CaLaNi in Cmcm by DFT (PBEsol) => mean density of states in a window of roughly ±0.2 eV centred on E$_{F}$ 0.884 states/eV per atom, arithmetic mean of the Voigt and Reuss shear moduli 12.03 GPa, modulus of elasticity (Hill average) 32.26 GPa, VRH Poisson's ratio 0.341, longitudinal wave velocity of the polycrystalline aggregate 3.255 km/s, transverse wave speed c$_{T}$ in a polycrystalline solid 1.599 km/s
GeSi$_{7}$C$_{2}$ in R3m, rhombohedral, at 6 GPa by DFT (PBEsol) => mean density of states in a window of roughly ±0.2 eV centred on E$_{F}$ 0.149 states/eV per atom
HfRhPt in Imm2 by r²SCAN+SOC => mean density of states in a window of roughly ±0.2 eV centred on E$_{F}$ 0.892 states/eV per atom, average Fermi velocity 2.918 10⁵ m/s
NbAuAl2 in P4/mmm, -1% biaxial strain in the (100) plane by r2SCAN meta-GGA => mean density of states in a window of roughly ±0.2 eV centred on E$_{F}$ 0.311 states/eV per atom, average Fermi velocity 5.215 10⁵ m/s, strain energy 2.490 meV atom⁻¹, average in-plane stress (σ$_{xx}$ + σ$_{yy}$)/2 (tensile > 0) -2.501 GPa
MgNiO$_{2}$ in I4$_{1}$/amd, tetragonal, +2% biaxial strain in the (001) plane, other dimensions held by DFT (PBEsol) (remark: not the ground state) => mean density of states in a window of roughly ±0.2 eV centred on E$_{F}$ 0.255 states/eV per atom, spin polarization near the Fermi level -21.75 %, largest on-site spin moment 1.454 μ_B, strain energy 8.916 meV atom⁻¹, average in-plane stress (σ$_{xx}$ + σ$_{yy}$)/2 (tensile > 0) 7.457 GPa
monoclinic ordered Pd2In0.5Ga0.5Al2 in #12, -2% strain applied along the [001] axis by DFT (PBEsol) => mean density of states in a window of roughly ±0.2 eV centred on E$_{F}$ 0.254 states/eV per atom, strain energy 3.101 meV atom⁻¹, σ (uniaxial, tension positive) -3.057 GPa
Hf2S in P63/mmc, -1.2% uniaxial strain along [11-20] by DFT (PBEsol) (remark: doubtful) => mean density of states in a window of roughly ±0.2 eV centred on E$_{F}$ 0.476 states/eV per atom
VNi$_{5}$ in C2/m, monoclinic by r2SCAN meta-GGA => mean density of states in a window of roughly ±0.2 eV centred on E$_{F}$ 0.998 states/eV per atom